Simulation summary

[PBEsol] BaAg2Br8 (I422), +1% uniaxial strain along [110]: mean transverse strain = -0.289 %
[r2SCAN] BaMgAl (I4/mmm), +2% uniaxial strain along [110]: mean transverse strain = -0.476 %
[r2SCAN] V2Ru3Zn (P4/mmm), -0.8% uniaxial strain along [001]: mean transverse strain = 0.231 %
[r2SCAN] ScAl2CNO (R-3m), +3% uniaxial strain along [11-20]: mean transverse strain = -0.702 %
[r2SCAN] CuO (copper monoxide) (P42/mmc), -1.2% uniaxial strain along [001]: mean transverse strain = 0.538 %
[r2SCAN] chalcopyrite MgSiP2 (I-42d), +1% uniaxial strain along [110]: mean transverse strain = -0.378 %
[r2SCAN+D3(BJ)] Zr2Pt2Se7Te (P3m1), +1% uniaxial strain along [1-100]: mean transverse strain = -0.376 %
[r2SCAN] 2H-silver aluminium oxide, +2.25% uniaxial strain along [1-100]: mean transverse strain = -0.385 %
[r2SCAN+rVV10] ordered WSe1.25Te0.75 (P3m1), +3% uniaxial strain along [1-100]: mean transverse strain = -0.543 %
[r2SCAN+D3(BJ)] As4Se3 (tetraarsenic triselenide) (R-3m), +0.75% uniaxial strain along [1-100]: mean transverse strain = -0.367 %
[r2SCAN] AlBP2 (P-4m2), -1.5% uniaxial strain along [110]: mean transverse strain = 0.418 %
[r2SCAN+D3(BJ)] Ga7AlS8 (P3m1), -1% uniaxial strain along [11-20]: mean transverse strain = 0.213 %
[r2SCAN] Nb4B2SnTe (P-6m2), +1.2% uniaxial strain along [11-20]: mean transverse strain = -0.322 %
[r2SCAN+D3(BJ)] 2H-tungsten(IV) sulfide, -1.5% uniaxial strain along [1-100]: mean transverse strain = 0.278 %
[r2SCAN] PtNiCuAl3 (P3m1), +1.2% uniaxial strain along [1-100]: mean transverse strain = -0.444 %
[r2SCAN] CdZn3Se3Te (P3m1), -0.75% uniaxial strain along [11-20]: mean transverse strain = 0.215 %
[r2SCAN] TlScF6 (R-3), +1.2% uniaxial strain along [0001]: mean transverse strain = -0.865 %
[HSE06] ordered Ba0.8Sr0.2Te (R-3m), +2.4% uniaxial strain along [0001]: mean transverse strain = -0.747 %
[r2SCAN] γ-SrRh2As2, +2.4% uniaxial strain along [001]: mean transverse strain = -0.644 %
[r2SCAN] CoCuAl (I4mm), -2.4% uniaxial strain along [110]: mean transverse strain = 0.830 %
[r2SCAN] BeZnSeTe (R3m), +4.5% uniaxial strain along [1-100]: mean transverse strain = -1.004 %
[r2SCAN] ZrPd2O6 (P-31m), -1% uniaxial strain along [1-100]: mean transverse strain = 0.393 %
[HSE06] ordered CdS0.2Te0.8 (R3m), -0.8% uniaxial strain along [1-100]: mean transverse strain = 0.263 %
[r2SCAN] Lu10CuAu (I4/mmm), +1.2% uniaxial strain along [001]: mean transverse strain = -0.323 %